Calculated properties

tetragonal polymorph of HfO2 (P42/nmc) with 6.25% of its cation sites taken by Sc and 6.25% by Nb, stress-free, one quasi-random Hf28Sc2Nb2O64 cell by r2SCAN+rVV10 (remark: the tetragonal cell is distorted, and is tetragonal only on average; the cell is held, and may deform if free) → ω_eff of the polar phonons 192 cm⁻¹
P42/nmc-phase Hf0.5Zr0.5O2 with 6.25% Si cation substitution and uncompensated vacancies on 1.56% of the O sites, stress-free, one quasi-random Hf15Zr15Si2O63 cell by r2SCAN+rVV10 (remark: the tetragonal cell is distorted, and is tetragonal only on average; the cell is held, and may deform if free) → ω_eff of the polar phonons 175 cm⁻¹
tetragonal (P42/nmc) HfO2 with Y on 12.5% of the cation sites and compensating vacancies on 3.12% of the O sites, with the dopants clustered on neighbouring sites, stress-free, Hf28Y4O62 cell by r2SCAN+rVV10 (remark: the cell is held, and may deform if free) → ω_eff of the polar phonons 183 cm⁻¹
tetragonal (P42/nmc) HfO2 with Sc on 9.38% of the cation sites and P on 9.38% of the cation sites, stress-free, one quasi-random Hf26Sc3P3O64 cell by r2SCAN+rVV10 (remark: the tetragonal cell is distorted, and is tetragonal only on average; the cell is held, and may deform if free) → ω_eff of the polar phonons 239 cm⁻¹
tetragonal (P42/nmc) Hf0.75Zr0.25O2 with uncompensated O vacancies on 6.25% of the O sites, stress-free, one quasi-random Hf24Zr8O60 cell by r2SCAN+rVV10 (remark: the cell is held, and may deform if free) → ω_eff of the polar phonons 119 cm⁻¹
tetragonal (P42/nmc) HfO2 with Lu on 3.12% of the cation sites and Ta on 3.12% of the cation sites, stress-free, one quasi-random Hf30LuTaO64 cell by r2SCAN+rVV10 (remark: the cell is held, and may deform if free) → ω_eff of the polar phonons 144 cm⁻¹
HfO2 in the tetragonal P42/nmc structure with Gd replacing 6.25% of the cations, charge-balanced by vacancies on 1.56% of the O sites, stress-free, one quasi-random Hf30Gd2O63 cell by r2SCAN+rVV10 (remark: the cell is held, and may deform if free) → ω_eff of the polar phonons 149 cm⁻¹
ZrO2 in the tetragonal P42/nmc structure with Sr replacing 9.38% of the cations, charge-balanced by vacancies on 4.69% of the O sites, stress-free, one quasi-random Zr29Sr3O61 cell by r2SCAN+rVV10 (remark: the tetragonal cell is distorted, and is tetragonal only on average; the cell is held, and may deform if free; nearer to cubic than to tetragonal) → ω_eff of the polar phonons 258 cm⁻¹
tetragonal (P42/nmc) Hf0.5Zr0.5O2 doped with 12.5 at.% Te (cation basis), stress-free, one quasi-random Hf14Zr14Te4O64 cell by r2SCAN+rVV10 (remark: the tetragonal cell is distorted, and is tetragonal only on average; the cell is held, and may deform if free) → ω_eff of the polar phonons 195 cm⁻¹
Hf0.5Zr0.5O2 in the polar orthorhombic Pca2_1 structure with La replacing 6.25% of the cations and O vacancies on 1.56% (compensating) and 1.56% (uncompensated) of the O sites, stress-free, one quasi-random Hf15Zr15La2O62 cell by r2SCAN+rVV10 (remark: the gap is narrow, which makes responses unsure) → ω_eff of the polar phonons 298 cm⁻¹
P42/nmc tetragonal HfO2:(Nb,N), Nb on 6.25% of cation sites, N on 3.12% of anion sites, stress-free, one quasi-random Hf30Nb2O62N2 cell by r2SCAN+rVV10 (remark: the cell is held, and may deform if free) → ω_eff of the polar phonons 157 cm⁻¹
P42/nmc tetragonal HfO2:(Al,F), Al on 12.5% of cation sites, F on 6.25% of anion sites, stress-free, one quasi-random Hf28Al4O60F4 cell by r2SCAN+rVV10 (remark: the tetragonal cell is distorted, and is tetragonal only on average; the cell is held, and may deform if free) → ω_eff of the polar phonons 226 cm⁻¹
Hf0.75Zr0.25O2 in the tetragonal P42/nmc structure with Ga replacing 6.25% of the cations, charge-balanced by vacancies on 1.56% of the O sites, stress-free, one quasi-random Hf23Zr7Ga2O63 cell by r2SCAN+rVV10 (remark: the tetragonal cell is distorted, and is tetragonal only on average; the cell is held, and may deform if free) → ω_eff of the polar phonons 192 cm⁻¹
monoclinic P21/c phase of ZrO2 with 6.25 cat.% La, a compensating O-vacancy site fraction of 1.56% and an uncompensated one of 1.56%, stress-free, one quasi-random Zr30La2O62 cell by r2SCAN+rVV10 (remark: the gap is narrow, which makes responses unsure) → ω_eff of the polar phonons 333 cm⁻¹
cadmium-doped wurtzite ZnO (41.7% of cation sites), stress-free, one quasi-random Zn28Cd20O48 cell by r2SCAN+rVV10 (remark: the gap is narrow, which makes responses unsure) → effective frequency of polar phonons polarized perpendicular to c 374 cm⁻¹, effective frequency of polar phonons polarized along c 350 cm⁻¹
tetragonal (P42/nmc) Hf0.5Zr0.5O2 with In on 12.5% of the cation sites and Nb on 12.5% of the cation sites, stress-free, one quasi-random Hf12Zr12In4Nb4O64 cell by r2SCAN+rVV10 (remark: the cell is held, and may deform if free) → ω_eff of the polar phonons 136 cm⁻¹
tetragonal (P42/nmc) ZrO2 with Ge on 9.38% of the cation sites, stress-free, one quasi-random Zr29Ge3O64 cell by r2SCAN+rVV10 (remark: the cell is held, and may deform if free) → ω_eff of the polar phonons 239 cm⁻¹
polar orthorhombic (Pca21) Hf0.5Zr0.5O2 with Cr on 18.8% of the cation sites and compensating vacancies on 4.69% of the O sites, stress-free, one quasi-random Hf13Zr13Cr6O61 cell by r2SCAN+rVV10 (remark: the cell is held, and may deform if free) → ω_eff of the polar phonons 298 cm⁻¹